{"formula": "trigonal Zr2S(11-20) surface", "sg": "P-3m1", "case": "thickness t = 3.5 Å", "xc": "HISS", "E_vac − EF [eV]": 3.65}
{"formula": "Zn4Cu2Y3", "case": "(001)-oriented film, thickness: approx. 8 Å, indexing: ordered cell, substitution: Lu for outermost Y", "xc": "r²SCAN", "E_vac − EF [eV]": 3.85}
{"formula": "Sc3Sb2Te", "case": "(010)-oriented film, roughly 12 Å in thickness, a {110} face of the cubic parent, outermost antimony substituted with niobium", "xc": "SOGGA", "E_vac − EF [eV]": 3.59}
{"formula": "PdGdSb", "case": "(10-10)-oriented film, thickness ≈ 8 Å, Au substituted for the outermost Pd", "xc": "PBEsol", "E_vac − EF [eV]": 4.65}
{"formula": "cubic AlMo(110) surface", "sg": "Fd-3m", "case": "thickness t = 6.5 Å", "xc": "HSEsol", "E_vac − EF [eV]": 4.64}
{"formula": "IrAsTe", "sg": "P21/c", "case": "(001) surface, 6.2 Å film", "xc": "HSE06", "E_vac − EF [eV]": 4.80}
{"formula": "tetragonal SnCuSb2(110) surface", "sg": "I-42d", "case": "thickness t = 6.5 Å", "xc": "HSE06", "E_vac − EF [eV]": 4.98}
{"formula": "Mg4ZnSn3", "sg": "P4/mmm", "case": "(110) surface, 9.1 Å film", "xc": "HISS", "E_vac − EF [eV]": 3.78}
{"formula": "Au5Ag6Ga", "sg": "Immm", "case": "(001) surface, 17.9 Å film", "xc": "r2SCAN+SOC", "E_vac − EF [eV]": 4.55}
{"formula": "Hf2RhAu3", "sg": "P4mm", "case": "(110) surface, 4.9 Å film", "xc": "PBEsol", "E_vac − EF [eV]": 4.51}
{"formula": "RhZn8", "sg": "I4/mmm", "case": "(100) surface, 8.2 Å film", "xc": "r2SCAN-L", "E_vac − EF [eV]": 3.91}
{"formula": "rhombohedral VTi3CN3(11-20) surface", "sg": "R3m", "case": "thickness t = 7.4 Å", "xc": "r2SCAN+D3(BJ)", "E_vac − EF [eV]": 3.28}
{"formula": "Ta5W4Ru", "sg": "P4/mmm", "case": "(110) surface, 9.0 Å film", "xc": "PBEsol", "E_vac − EF [eV]": 4.80}
{"formula": "YNb2B6", "case": "(10-10) film, about 14 Å thick ({11-20} on the underlying hexagonal axes), with V for the outermost Nb", "xc": "r²SCAN", "remark": "doubtful: this method may have relaxed the cell to another structure than the given one", "E_vac − EF [eV]": 5.71}
{"formula": "tetragonal Au2MnMg(110) surface", "sg": "P4/mmm", "case": "thickness t = 11.3 Å", "xc": "LDA", "E_vac − EF [eV]": 4.53}
{"formula": "cubic Mo3V(110) surface", "sg": "Fm-3m", "case": "thickness t = 8.7 Å", "xc": "r2SCAN+SOC", "E_vac − EF [eV]": 4.64}
{"formula": "PtS2", "sg": "Fd-3m", "case": "(001) surface, 5.0 Å film", "xc": "TPSS", "E_vac − EF [eV]": 5.62}
{"formula": "tetragonal V2Ti(110) surface", "sg": "I4/mmm", "case": "thickness t = 6.4 Å", "xc": "HSE06", "E_vac − EF [eV]": 4.78}
{"formula": "tetragonal Au4Pd3Y(100) surface", "sg": "I4/mmm", "case": "thickness t = 6.1 Å", "xc": "HSE06", "E_vac − EF [eV]": 4.60}
{"formula": "hexagonal Mn6YGe6(10-11) surface", "sg": "P6/mmm", "case": "thickness t = 11.6 Å", "xc": "r²SCAN", "E_vac − EF [eV]": 4.44}
{"formula": "monoclinic Ni3Si4(001) surface", "sg": "C2/m", "case": "thickness t = 9.0 Å", "xc": "HISS", "E_vac − EF [eV]": 4.45}
{"formula": "monoclinic ZnRh2La2(001) surface", "sg": "C2/c", "case": "thickness t = 7.7 Å", "xc": "PBEsol", "E_vac − EF [eV]": 3.60}
{"formula": "rhombohedral PtKF6(11-20) surface", "sg": "R-3", "case": "thickness t = 11.2 Å", "xc": "PBEsol", "E_vac − EF [eV]": 8.25}
{"formula": "Mn6MoTi5", "case": "(001)-oriented film, around 12 Å thick, {110} surface in the parent cubic setting", "xc": "PBEsol", "E_vac − EF [eV]": 4.64}